Calculated properties

According to DFT (PBE), B2 N1 P1 (Cm) (-0.75% biaxial strain in the (001) plane) has a hole effective mass mh* harmonically averaged over directions of 0.404 m₀.
At the vdW-DF-C09 level, Hf1 Pt1 S4 (P2/m) shows a calculated direct band gap of 0.788 eV.
At the MACE-MPA-0 (machine-learned potential) level, Nb2 O9 Pb3 Zr1 (Cmm2) shows a lowest optical phonon frequency at Γ (imaginary shown as negative) of 14.18 cm^-1.
According to WC, Al1 In1 O5 Zn2 (P6_3/mmc) (+2% biaxial strain in the (0001) plane, other dimensions held) has a strain energy per atom of 9.950 meV/atom and a ⟨σ∥⟩ (tension positive) of 6.633 GPa.
According to DFT (PBEsol), K3Ta2NbO9 (P4/mmm) (-1% biaxial strain in the (110) plane) has a strain energy per atom of 3.316 meV/atom and a ⟨σ∥⟩ (tension positive) of -4.093 GPa.
At the DFT (LDA) level, SnPtS4 (P2/m) shows a hole effective mass mh* harmonically averaged over directions of 0.459 m₀.
At the DFT (PBEsol) level, Cd1 Mn1 Se2 (C2/m) (+1% biaxial strain in the (010) plane) shows a volume per atom of 21 Å³/atom.
At the DFT (PBE) level, Ge1 Lu1 Ni1 (Pnma) shows a magnetic moment per atom of 0.0 μB per atom.
According to rSCAN, Hf1 Pb2 Se6 Zr1 (Cm) has an effective mass of electrons of 0.57 m₀.
According to PET-MAD-S 1.6 (machine-learned potential), Pt2Hg3Sn (R3m) has a formation energy from the elements of -0.1 eV/atom.
According to DFT (r2SCAN), trigonal Te (+3.6% uniaxial strain along [0001], other dimensions held) has a lowest optical phonon frequency at Γ (imaginary shown as negative) of 75.08 cm^-1.
According to DFT (PBE), Co3 Ni2 Si10 (Immm) (-2% biaxial strain in the (100) plane) has a unit cell dimension a of 3.852 Å, a cell parameter along the b axis of 5.273 Å, a unit-cell parameter c of 18.66 Å, a theoretical density of 5.040 g/cm3, a mean nearest-neighbour (NN) spacing of 2.275 Å and a shortest center-to-vertex distance in the Si coordination polyhedron of 2.255 Å.
According to DFT (PBEsol), Cd1 Hg2 Te5 Zn2 (Imm2) (+0.75% uniaxial strain along [100]) has a strain energy per atom of 0.256 meV/atom and a tension-positive uniaxial stress of 0.348 GPa.
At the PET-MAD-S 1.6 (machine-learned potential) level, Ag5 Cu1 Sb2 (Pm) shows a K0 of 86 GPa.
At the PBE+D3(BJ) level, Mo1 S3 Se1 Ta1 (P3m1) (+1% biaxial strain in the (0001) plane) shows a strain component in the direction normal to (0001) of -0.289 %.
At the DFT (r2SCAN) level, K1 La1 O6 Sn2 (P4/mmm) (at 10 GPa) shows a volume per atom of 13 Å³/atom.